* subsurface interstitial H under the Si-terminated PtSi(011) surface, axes b < a < c, the most weakly bound atom of an adsorbed layer of 10.1 H atoms/nm² (8 per cell), with the others left on the surface, most stable site 2.37 to 4.73 Å deep: r²SCAN+rVV10 on rescaled rev-vdW-DF2 geometries (remark: the same calculation in rev-vdW-DF2 missed its lab check on pure metals; reference state: metastable, as a structure with two adatoms bonded lies lower) ΔE vs. H(ads) 1.37 eV